We ran GGA-PBEsol on magnesium germanium nitride [P63/mmc, no. 194] and found that its energy of formation is 0.1 eV/atom. When Ca2MgCo2 [Immm, no. 71] is calculated with HSE06 hybrid DFT (remark: doubtful: the run may have ended in a false, metastable or unconverged electronic or spin state), the energy of formation is 0.1 eV/atom. When MgLaZn2In [I-4m2, no. 119] is calculated with PET-OMat-S (machine-learned potential), the energy of formation is -0.4 eV/atom. When Nb2PtAl3 [P3m1, no. 156] is calculated with SevenNet-0 (machine-learned potential) (remark: doubtful: it relaxed to a cell whose proportions differ from the given one's by over 8%), the energy of formation is -0.4 eV/atom. We ran MS1 on ordered In0.5Ga0.5P [Pmc21, no. 26] (remark: doubtful: it includes the strain energy of another functional's geometry) and found that its energy of formation is -0.3 eV/atom. We ran GGA-PBEsol on Na2PdH4 [I4/mmm, no. 139] and found that its energy of formation is -0.3 eV/atom. We ran HSE06 hybrid DFT on Ti2TaAl5 [Pmmm] (remark: doubtful: it includes the strain energy of another functional's geometry) and found that its energy of formation is -0.4 eV/atom. When Ta3TiCN3 [P4mm, no. 99] is calculated with r2SCAN meta-GGA, the energy of formation is -1.2 eV/atom. We ran PET-OMat-S (machine-learned potential) on HfTa3Nb2Au2 [I4mm, no. 107] and found that its energy of formation is -0.1 eV/atom. When La2AuZn [Pm, no. 6] is calculated with GGA-PBEsol, the energy of formation is -0.5 eV/atom. We ran rev-vdW-DF2 on In4N2PSb [P3m1, no. 156] (remark: doubtful: it includes the strain energy of another functional's geometry) and found that its energy of formation is 0.2 eV/atom. When Ta2NbC3 [P4/nmm, no. 129] is calculated with BLYP, the energy of formation is -0.7 eV/atom. We ran GGA-PBEsol on Ca2SrI6 [P-62m] and found that its energy of formation is -1.8 eV/atom. We ran r²SCAN+rVV10 on Sr3Ti2SnO9 [P-3m1] and found that its energy of formation is -3.2 eV/atom. We ran r2SCAN meta-GGA on K2SrSiO4 [I-42m, no. 121] and found that its energy of formation is -2.5 eV/atom. When ordered Sr0.5Ca1.5N2H [P1, no. 1] is calculated with GGA-PBEsol, the energy of formation is -0.7 eV/atom. When Cs2LiScCl6 [Fm-3m, no. 225] is calculated with PET-OMAD-S (machine-learned potential), the energy of formation is -2.1 eV/atom. We ran MACE-MPA-0 (machine-learned potential) on CuAuAgIn [I-4m2, no. 119] and found that its energy of formation is 0.0 eV/atom. When La2IrPd [Amm2, no. 38] is calculated with PET-OMat-S (machine-learned potential), the energy of formation is -0.8 eV/atom. When CuInSn [F-43m] is calculated with BLYP (remark: doubtful: it includes the strain energy of another functional's geometry), the energy of formation is 0.2 eV/atom. When CaAg5 [F-43m, no. 216] is calculated with GGA-PBEsol, the energy of formation is -0.2 eV/atom. When Ti2TaAl3 [Cmmm, no. 65] is calculated with GGA-PBEsol, the energy of formation is -0.4 eV/atom. When LaTlS2 [R-3m, no. 166] is calculated with TPSS (remark: doubtful: it includes the strain energy of another functional's geometry), the energy of formation is -1.5 eV/atom. We ran HSE06 hybrid DFT on Ti5Rh4Al [P4/mmm, no. 123] and found that its energy of formation is -0.8 eV/atom. When ZnP2 [P-3m1] is calculated with RPA@r²SCAN, the energy of formation is 0.1 eV/atom. In experiments on ZnP2 (phase not stated), the formation enthalpy is -24.3 kcal/mol (298 K). When MoRu2Si [P4/mmm, no. 123] is calculated with RPA@r²SCAN, the energy of formation is -0.3 eV/atom. We ran r²SCAN+rVV10 on CaCdSn3O8 [Cm, no. 8] and found that its energy of formation is -2.1 eV/atom. When ZrScV10 [C2/m, no. 12] is calculated with r²SCAN+SOC, the energy of formation is 0.2 eV/atom. We ran PBEsol+D3 on Ag4CuAu3Sb4 [I-42m, no. 121] (remark: doubtful: it includes the strain energy of another functional's geometry) and found that its energy of formation is 0.0 eV/atom. When Pb6S5Te [C2/m, no. 12] is calculated with DFT-LDA (remark: doubtful: it includes the strain energy of another functional's geometry), the energy of formation is -0.5 eV/atom. When CaLu2SbN [P4/mmm, no. 123] is calculated with r2SCAN meta-GGA, the energy of formation is -1.1 eV/atom. We ran r2SCAN meta-GGA on SrSn3Se4 [Cmmm, no. 65] and found that its energy of formation is -0.9 eV/atom.